Computed values

With r2SCAN+rVV10, we obtain for a gain peak (mostly the O-H stretch of hydrogen-bonded OH bonded to two Hf) in the infrared difference spectrum (after less before, reacting groups only, field normal to the surface, 20 cm-1 line width) of the step O-H* + ZrCl4 → O-ZrCl3* + HCl on hydroxylated monoclinic HfO₂(1̄11) slab carrying 2.3 bridging and 2.3 terminal OH groups per square nanometer (1.3 nm² per periodic cell) (remark: not checked against measurements; the product may have lower forms) an IR intensity gain per cell, expressed as a single line of equal peak height of 27 km/mol.
Calculations on a gain peak (mostly the antisymmetric deformation of CH3 bonded to Si) in the infrared difference spectrum (after less before, reacting groups only, field normal to the surface, 20 cm-1 line width) of the step SiMe3(NMe2) → SiMe3* + NMe2* on half a monolayer of O in threefold-hollow sites on W(110), 2×1 (1.1 nm² per periodic cell) with r2SCAN+rVV10 (remark: not checked against measurements; the product may have lower forms) yield an IR intensity gain per cell, expressed as a single line of equal peak height of 6.5 km/mol.
Calculations on a gain peak (mostly the symmetric C-H stretch of CH3 bonded to O; the lower in wavenumber of 2 such) in the infrared difference spectrum (after less before, reacting groups only, field normal to the surface, 20 cm-1 line width) of the step Si-H* + SiPh(OMe)3 → Si-SiPh(OMe)2* + MeOH on Si(100)-(2×1) with the dangling bond of each dimer atom saturated by H (1.2 nm² per periodic cell) with r2SCAN+rVV10 (remark: not checked against measurements; the product may have lower forms) yield an IR intensity gain per cell, expressed as a single line of equal peak height of 9.3 km/mol.
Calculations on a gain peak (mostly the antisymmetric N-C stretch of CH3 bonded to N; the lower in wavenumber of 2 such) in the infrared difference spectrum (after less before, reacting groups only, field normal to the surface, 20 cm-1 line width) of the step Hf-O-H* + SiH(NMe2)3 → Hf-O-SiH(NMe2)2* + HNMe2 (earlier: HfCl4 binds at O-H and loses Cl as HCl, then H2O replaces the grafted group's Cl with OH, releasing HCl (three times)) on Q³ α-cristobalite SiO₂(101) surface (4.9 SiOH nm⁻²) (1.6 nm² per periodic cell) with r2SCAN+rVV10 (remark: not checked against measurements; the product may have lower forms) yield an IR intensity gain per cell, expressed as a single line of equal peak height of 14 km/mol.
Calculations on a gain peak (mostly the N-H stretch of NH bonded to N and two Ru) in the infrared difference spectrum (after less before, reacting groups only, field normal to the surface, 20 cm-1 line width) of the step N2H4 → NHNH2* + H* (N2H4 dissociates at a bond to H) on bare Ru(0001) (1.0 nm² cell) with r2SCAN+rVV10 (remark: not checked against measurements; the product may have lower forms) yield an IR intensity gain per cell, expressed as a single line of equal peak height of 1.8 km/mol.